formula	space group	case	method	result
Zn₂Si₂SbAs₃	C2	Si on the Sb site (Si_Sb)	the study of a defect (r2SCAN, against HSE06's band edges)	defect's formation energy in mid-gap, under the growth that favours it 0.24 eV
alpha-Y2Si2O7	P-1	interstitial Ni	the study of a defect (r2SCAN, against HSE06's band edges)	defect's formation energy in mid-gap, under the growth that favours it 1.67 eV; interstitial's formation energy in mid-gap, from its element 1.67 eV
MgB7	Imma	interstitial Mn	the study of a defect (r2SCAN, against HSE06's band edges)	defect's formation energy in mid-gap, under the growth that favours it 2.64 eV; interstitial's formation energy in mid-gap, from its element 1.81 eV
zincblende boron phosphide	F-43m	Pt-on-B substitution (Pt_B)	the study of a defect (r2SCAN, against HSE06's band edges)	defect's formation energy in mid-gap, under the growth that favours it 4.03 eV
GaAl₃N₄	Pm	Cr-on-Ga substitution (Cr_Ga)	the study of a defect (r2SCAN, against HSE06's band edges)	defect's formation energy in mid-gap, under the growth that favours it 1.34 eV
LaY3O6	Ia-3	interstitial F	the study of a defect (r2SCAN, against HSE06's band edges, with one trapped carrier's self-interaction removed)	defect's formation energy in mid-gap, under the growth that favours it -0.13 eV; interstitial's formation energy in mid-gap, from its element -3.95 eV
Cu₂HgGeSeS₃	Cm	Au-on-Cu substitution (Au_Cu)	the study of a defect (r2SCAN, against HSE06's band edges)	defect's formation energy in mid-gap, under the growth that favours it 0.65 eV
Ca₅Ga₆O₁₄	Cmc2₁	Cl in an interstitial position (Clᵢ)	the study of a defect (r2SCAN, against HSE06's band edges, with one trapped carrier's self-interaction removed)	defect's formation energy in mid-gap, under the growth that favours it 2.22 eV; interstitial's formation energy in mid-gap, from its element 0.54 eV
NaAg₄F₅	I4/m	H in an interstitial position (Hᵢ)	the study of a defect (r2SCAN+rVV10, against HSE06's band edges)	defect's formation energy in mid-gap, under the growth that favours it 0.45 eV
YSc3O6	P21/m	interstitial N	the study of a defect (r2SCAN, against HSE06's band edges)	defect's formation energy in mid-gap, under the growth that favours it 5.66 eV; interstitial's formation energy in mid-gap, from its element 4.63 eV
Cd2ZnTe3	Cc	In on Cd's site	the study of a defect (r2SCAN+rVV10, against HSE06's band edges, with one trapped carrier's self-interaction removed)	defect's formation energy in mid-gap, under the growth that favours it 0.14 eV
CdZnGe₂P₄	I-4	Al-on-Ge substitution (Al_Ge)	the study of a defect (r2SCAN, against HSE06's band edges)	defect's formation energy in mid-gap, under the growth that favours it 0.03 eV; defect's formation energy in mid-gap on its cheapest site, under the growth that favours it 0.03 eV
Zr₃N₄ (zirconium(IV) nitride)	Pnma	Be in an interstitial position (Beᵢ)	the study of a defect (r2SCAN, against HSE06's band edges)	defect's formation energy in mid-gap, under the growth that favours it 0.70 eV; interstitial's formation energy in mid-gap, from its element -0.81 eV
Sr₂Sc₂O₅	C2/m	Sn-on-Sc substitution (Sn_Sc)	the study of a defect (r2SCAN, against HSE06's band edges)	defect's formation energy in mid-gap, under the growth that favours it 0.45 eV
Mg₂SnGeN₄	Pmn2₁	F in an interstitial position (Fᵢ)	the study of a defect (r2SCAN, against HSE06's band edges)	defect's formation energy in mid-gap, under the growth that favours it 3.52 eV; interstitial's formation energy in mid-gap, from its element -1.63 eV
SrMg₂N₂	P-3m1	O-on-N substitution (O_N)	the study of a defect (r2SCAN, against HSE06's band edges)	defect's formation energy in mid-gap, under the growth that favours it 0.41 eV
zinc-blende InP	F-43m	B on In's site	the study of a defect (r2SCAN, against HSE06's band edges)	defect's formation energy in mid-gap, under the growth that favours it 2.09 eV
InAlN₂	Pna2₁	Cu in an interstitial position (Cuᵢ)	the study of a defect (r2SCAN, against HSE06's band edges)	defect's formation energy in mid-gap, under the growth that favours it 2.88 eV; interstitial's formation energy in mid-gap, from its element 2.65 eV
thortveitite-type indium disilicate	-	Na in an interstitial position (Naᵢ)	the study of a defect (r2SCAN, against HSE06's band edges, with one trapped carrier's self-interaction removed)	defect's formation energy in mid-gap, under the growth that favours it 0.55 eV; interstitial's formation energy in mid-gap, from its element -1.31 eV
Zn₄Te₃Se	P-43m	Fe in an interstitial position (Feᵢ)	the study of a defect (r2SCAN+rVV10, against HSE06's band edges)	defect's formation energy in mid-gap, under the growth that favours it 2.14 eV; interstitial's formation energy in mid-gap, from its element 2.14 eV
Ti₇Sn₃O₂₀	Cmmm	Y-on-Ti substitution (Y_Ti)	the study of a defect (r2SCAN, against HSE06's band edges, with one trapped carrier's self-interaction removed)	defect's formation energy in mid-gap, under the growth that favours it 1.27 eV
MgHg₂CdSe₄	I-42m	N in an interstitial position (Nᵢ)	the study of a defect (r2SCAN+rVV10, against HSE06's band edges)	defect's formation energy in mid-gap, under the growth that favours it 3.81 eV; interstitial's formation energy in mid-gap, from its element 2.78 eV
MgB₉N	R-3m	Ag in an interstitial position (Agᵢ)	the study of a defect (r2SCAN, against HSE06's band edges)	defect's formation energy in mid-gap, under the growth that favours it 5.14 eV; interstitial's formation energy in mid-gap, from its element 5.14 eV
Bi₃ScO₆	R-3	Pb-on-Bi substitution (Pb_Bi)	the study of a defect (r2SCAN, against HSE06's band edges)	defect's formation energy in mid-gap, under the growth that favours it -0.02 eV